DFT results

We ran HISS on interstitial molecular O2 in amorphous In-Ga-Zn-O with In:Ga:Zn of 2:1:1 (site by a void, relaxed structure for q = 0: triplet O2, r(O–Zn) = 2.49 Å at one end, no O–metal bond at the other) (remark: a learned potential made the glass; not checked against measurements, and a related check on crystals missed; one site in one model) and found that its effective correlation energy U is 0.44 eV. When the aqueous half-reaction [RuO(H2O)5]²⁺ + e⁻ ⇌ [Ru(OH)2(H2O)4]⁺ is calculated with PBE0-D3(BJ)/SMD//B3LYP-D4 with no outer waters and a literature proton hydration energy (remark: the same calculation in ωB97M-V/SMD missed its lab check; the method's mean absolute error on like measurements is 0.38 V), the standard reduction potential vs SHE is 0.99 V. We ran HSE06 at r²SCAN's lattice on the complex formed by a hafnium-on-silicon substitution and a hydrogen interstitial in low quartz (O2Si) (charge -1, C1 symmetry, local vibrational mode: the highest of 4, mainly a stretch of Hf-H) and found that its harmonic wavenumber (72-site cell, one k-point) is 1639 cm-1. We ran rev-vdW-DF2 on the reaction Ru(cyclo[C(CH2CH2)CHCHCHCH])(EtCp)* → Ru(EtCp)* + cyclo[C(CH2CH2)CHCHCHCH]* on Ru(10-11) and found that its Ru-C distance in the transition state (breaking bond) is 2.52 Å, its magnitude of the transition state's imaginary frequency (rigid slab) is 206 cm-1, its net Bader charge on the adsorbate in the transition state is -0.45 e and its zero-point correction to the forward barrier is 0.01 eV. We ran RPBE//r²SCAN+rVV10 on the etch step (*Ge)2(*SiF)SiF → the surface without it + SiF2(g) (SiF2 leaving, with its neighbour's F; Ge in place of two of the site's Si neighbours) on Si(100)-(2×1), with one F on each dimer atom (1.18 nm² cell) (remark: r2SCAN+rVV10 missed its lab check on barriers; for the first to leave a perfect terrace; the products lie above the transition state; the saddle covers only part of the step) and found that its activation barrier is 3.68 eV and its overall barrier (largest rise from any state to a later one, desorption included) is 3.68 eV. When the complex formed by a silicon-on-gallium substitution and an oxygen self-interstitial in GaInO4Zn in P2/m (cation-ordered cell, minimum-energy defect configuration for every charge state) is calculated with HSE06 hybrid DFT (remark: the pair may not be bound; the supercell may bias an open shell's anisotropy; not checked against measurements), the lowest principal value of the elastic dipole (positive if it expands the crystal) (charge +2, Fermi level at the valence band top) is -0.5 eV, the middle principal value of the elastic dipole (positive if it expands the crystal) (charge +2, Fermi level at the valence band top) is 5.8 eV and the highest principal value of the elastic dipole (positive if it expands the crystal) (charge +2, Fermi level at the valence band top) is 21.4 eV. We ran DD-r²SCAN on an oxygen self-interstitial in alpha-Al2O3 (μ_tot(q = +2) = 2 μB, μ_tot(q = +1) = 1 μB) (remark: the same atoms are lower as another defect; the spin is unsure) and found that its mass-weighted displacement ΔQ between the charge states (+2/+1) is 2.25 amu^½ Å and its largest displacement of an atom between the charge states (+2/+1) is 0.22 Å. When zinc- and tin-codoped wurtzite AlN, with 8.33% and 8.33% of cation sites occupied, respectively (σ = 0, single SQS configuration, Al40Zn4Sn4N48) is calculated with r²SCAN+rVV10, the mean Born effective charge of N (perpendicular to c) is -2.55 e and the mean Born effective charge of N (along c) is -2.71 e. When the reaction WO2F2* → WO2F* + F* on W(110) is calculated with rev-vdW-DF2, the W-F distance in the transition state (breaking bond) is 2.11 Å, the magnitude of the transition state's imaginary frequency (rigid slab) is 72 cm-1, the net Bader charge on the adsorbate in the transition state is -1.53 e and the zero-point correction to the forward barrier is -0.02 eV. When the gas-phase reaction SiH3N(CH3)2 → SiHN(CH3)2 + H2 is calculated with ωB97M(2)//PBE0-D3(BJ) (remark: the same calculation in ωB97M-V missed its lab check on main-group barriers), the activation enthalpy at 298 K (one step) is 262.9 kJ/mol. When a Zn atom (bonded to 4 O; 3.35 Å from the defect) at an O vacancy (charge 0; the missing O was bonded to 1 In, 1 Ga and 1 Zn; nearest metals Zn at 1.5 Å, Ga at 1.7 Å, In at 2.7 Å, Zn at 3.2 Å and Zn at 3.4 Å) in a-In–Ga–Zn–O with cation ratio In:Ga:Zn = 5:1:6 is calculated with r2SCAN meta-GGA (remark: not checked against measurements; a learned potential made the glass; it may ionize in a larger cell; with the core hole its sign may differ), the initial-state Zn 1s binding-energy shift (relative to its element's mean in the defect-free film) is -0.17 eV and the initial-state Zn 1s binding-energy shift (relative to the same atom without the defect) is -0.29 eV. We ran optB88-vdW//rev-vdW-DF2 on HF* dissociation to F* + H* over the Si-terminated C54-TiSi2(111) slab (remark: not checked against measurements) and found that its reaction energy (each species adsorbed separately) is -1.24 eV. When gaseous Ti(OEt) (name: ethoxotitanium) is calculated with binary-encounter-Bethe (BEB) theory on Hartree-Fock orbitals with an ωB97M-V threshold (remark: not checked against measurements; Hartree-Fock's electronic state may differ from DFT's; a ground state's spin is unsure), the total electron-impact ionization cross section at 8 eV is 0.755 Å², the total electron-impact ionization cross section at 10 eV is 1.46 Å², the total electron-impact ionization cross section at 12 eV is 2.18 Å², the total electron-impact ionization cross section at 15 eV is 3.41 Å², the total electron-impact ionization cross section at 20 eV is 5.66 Å² and the total electron-impact ionization cross section at 30 eV is 8.66 Å². We ran CCSD(T)//ωB97X-D3(BJ) on the gas-phase dissociative electron attachment e⁻ + SnH3(OMe) → SnH2(OMe)⁻ + H (remark: not checked against measurements) and found that its thermochemical threshold energy at 0 K is 0.94 eV. When the gas-phase dissociative ionization e⁻ + MoCl(NCMe)2 → MoCl(NCMe) + MeCN⁺ + 2 e⁻ (NCMe: acetonitrile) is calculated with r²SCAN-D4//ωB97X-D3(BJ) (remark: not checked against measurements; a ground state's spin is unsure), the thermochemical threshold energy at 0 K is 12.01 eV. When the complex formed by a chlorine-on-oxygen substitution and an oxygen monovacancy in cuprite (Cu2O) (charge -1, atom: Cu with 1 Cl at 2.15 Å and 5 Cu at 2.34 to 2.65 Å, part of the defect) is calculated with r²SCAN ΔSCF (remark: such values missed their lab check, which had only other elements), the core-level Cu 2p binding-energy shift (relative to the perfect crystal) is -0.32 eV, the initial-state part of the Cu 2p shift (relative to the perfect crystal) is -0.55 eV and the final-state (screening) part of the Cu 2p shift (relative to the perfect crystal) is 0.23 eV. We ran LAK on r²SCAN geometries on an O atom (bonded to 2 In and 1 Zn; 3.37 Å from the defect) at an O vacancy holding one H (charge -1; as H on metal; the missing O was bonded to 3 In and 1 Zn; nearest metals In at 1.7 Å, In at 2.3 Å, In at 2.5 Å, In at 2.5 Å and Zn at 3.5 Å) in amorphous ternary oxide containing indium and zinc in a mole ratio of 1 to 1 (remark: such values missed their lab check; a learned potential made the glass; it may ionize in a larger cell; metals trap two of the electrons, and in HSE06 such forms are almost never as stable as charge +1) and found that its quadrupole coupling C_Q of ¹⁷O is 3.71 MHz. When gaseous Sc(SH)3 (name: tris(sulfanyl)scandium) is calculated with B2GP-PLYP-D3(BJ)//ωB97X-D3(BJ) (remark: not checked against measurements), the vertical ionization energy is 9.96 eV, the adiabatic ionization energy is 9.01 eV, the vertical electron affinity is 1.11 eV, the adiabatic electron affinity is 1.43 eV and the anion vertical detachment energy is 1.67 eV. When an iron-on-magnesium substitution in MgO (q = +1, S = 5/2, without phonon–carrier scattering, n_def = 1×10²⁰ cm⁻³) is calculated with PBEsol (partly with r²SCAN force constants) + T-matrix and Boltzmann transport (remark: the same calculation in r2SCAN missed its lab check on dopants that give free carriers; the defect's scattering is probably a little low; leaves out scattering by the defect's spin or reorientation), the lattice thermal conductivity at 300 K (with only the defect's force-constant change) is 50.6 W/(m K). When the reaction MoOCl4 → MoOCl3* + Cl* at a full inhibitor layer of butanal (bound by butanal → C4H7O* + ½ H2; 5.9 per nm²) on clean (110) facet of Mo (A = 1.54 nm² per cell) is calculated with optB88-vdW//r²SCAN+rVV10 (remark: not checked against measurements; an unconfirmed saddle; the inhibitors move aside, over an unknown barrier), the transition-state energy (relative to the separated reactants) is 0.10 eV. When O on N's site next to a vacancy of Ga in wurtzite GaN in P63mc (charge -1, spin 1/2, about C1 symmetry, nucleus: Ga with 4 N at 1.95 to 1.96 Å, 3.49 Å from the atom with the most spin) is calculated with PBEsol on HSE06 geometries (remark: the isotropic part lacks core polarization), the isotropic ⁶⁹Ga hyperfine coupling a is -8.63 MHz and the axial ⁶⁹Ga hyperfine coupling b (A∥ = a + 2b) is 0.42 MHz. We ran r²SCAN-D4//ωB97X-D3(BJ) on Cl⁺ fragment ion production via e⁻ + WCl3 → WCl2 + Cl⁺ + 2e⁻ in the gas phase (remark: not checked against measurements; a ground state's spin is unsure) and found that its thermochemical threshold energy at 0 K is 17.55 eV. We ran rev-vdW-DF2 on r²SCAN+rVV10 geometries on the reaction Si-C + NH3 → Si-NH2 + H-C of one molecule with one Si-C bond in Si40O40N18C10H14 model of amorphous SiOCN with 11 at.% hydrogen (at a single typical bond 1.88 Å long, where the attacked Si has 2 Si–O, 1 Si–N and 1 Si–C bonds and the leaving C has 2 C–H and 2 C–Si bonds, the reacting one at 106°, 106° and 129° to the others) (remark: barely checked against measurements; the glass is a bond-switching model; probably about 0.2 eV too low, to judge by coupled cluster on molecules) and found that its transition-state energy (relative to the free gas and the empty glass) is 2.16 eV and its activation barrier (from the molecule's lowest state beside the bond) is 2.09 eV. When a surface O atom (bonded to 3 Hf, and to Hf of the adsorbate; 0.4 Å below the adsorbate-free surface's top heavy atom; one of 2 alike) beside the adsorbed product of the step HfCp(NMe2)3 → Hf(C5H5)(NMe2)2* + NMe2* on clean (-111) face of HfO2 in the monoclinic phase (areal coverage of 0.76 per square nanometer) is calculated with HSE06 ΔSCF on r²SCAN+rVV10 geometries (remark: its lab check passed, but had no case like this; the product may have lower forms), the core-level O 1s binding energy (from the vacuum level of the adsorbate-free surface, calibrated to one measured line) is 535.47 eV and the core-level O 1s binding-energy shift (relative to the substrate's own line) is -0.01 eV.